Simulation summary

HSE06@PBE gives a 2D sheet of ordered Sn0.5Ge0.5Se (space group Pmc2_1) (2-layer stack) a calculated band gap of 1.33 eV. HSE06@PBE gives a sodium lanthanum oxide(001) slab (space group I4_1/amd) (11.4-Å-thick slab) a calculated band gap of 3.28 eV. HSE06@PBE predicts that a KAgO2(010) slab (space group P2_1/c) (3.7-Å-thick slab) has a calculated band gap of 2.96 eV. revPBE gives an AuAgI2(11-20) slab (space group R3m) (4.6-Å-thick slab) a calculated band gap of 1.83 eV. LAK predicts that the (11-20) surface of GaInSb2 (space group P3m1) (6.8 Å film) has a calculated band gap of 0.73 eV. As measured, bulk Ga0.5In0.5Sb (alloy, F-43m) has a band gap of 0.43 eV. HSE gives a 2D sheet of H4FeMnO4 (space group P2/m) (2-layer stack) (remark: not the ground state) a calculated band gap of 1.82 eV. SCAN gives ordered RbCl0.5Br0.5 (space group P4/mmm) a calculated band gap of 4.97 eV. HSE03 predicts that HfSiC2 (space group P3m1) has a calculated band gap of 1.68 eV. r2SCAN+rVV10 predicts that a 2D sheet of YBi2SbS6 (space group Cm) (1 monolayer) has a calculated band gap of 1.34 eV. HSE predicts that the (010) surface of ZrO2 (space group Pnma) (6.0 Å film) has a calculated band gap of 6.29 eV. As measured, bulk ZrO2 (phase not stated) has a band gap of 5.8 eV (indirect). PBE+D3(BJ) gives a bcc indium metal(111) slab (9.9-Å-thick slab) a calculated band gap of 0.00 eV. Measurements on bulk In (phase not stated) find a band gap of 0 eV (a metal, no gap). LDA predicts that LiAg (space group R-3m) has a calculated band gap of 0.00 eV. MS2 predicts that the (110) surface of TaNbWC3 (space group I4mm) (6.6 Å film) has a calculated band gap of 0.00 eV. PBE+D3 gives K3SbS4 (space group Cmc21) a calculated band gap of 2.18 eV. GGA-PBEsol gives a Sn2GeSeTe2(11-20) slab (space group P3m1) (8.7-Å-thick slab) a calculated band gap of 0.68 eV. GGA-PBEsol gives a (001)-oriented slab of NiAl2 (t_film ≈ 12 Å, surface ∥ parent {001}_tet) a calculated band gap of 0.00 eV.